Computed values

hydroxylated hexagonal La2O3(0001) (10.0 OH/nm²), C atom (bonded to H and 2 C; one of 5 alike) of intact adsorbed aniline, surface coverage 0.83 nm⁻² | PBEsol ΔSCF on r²SCAN+rVV10 geometries (remark: its lab check passed, but had no case like this; one of several forms of this termination; the surface is metastable, as it has a lower form; a bond of the surface opens; a little less sure, as it converged slowly) | C 1s BE (vs. E_vac of the adsorbate-free surface, one-point calibration to experiment) 288.95 eV
(101)-oriented α-cristobalite SiO2 with a single-silanol surface concentration of 4.9 × 10¹⁴ cm⁻², C atom (in C5H7NiO2; bonded to 3 H and C; one of 2 alike) of the adsorbed product of the step O-H* + Ni(acac)2 → O-Ni(acac)* + Hacac, surface coverage 0.61 nm⁻² | r²SCAN ΔSCF on r²SCAN+rVV10 geometries (remark: its lab check passed, but had no case like this; the product may have lower forms) | C 1s BE (vs. E_vac of the adsorbate-free surface, one-point calibration to experiment) 290.77 eV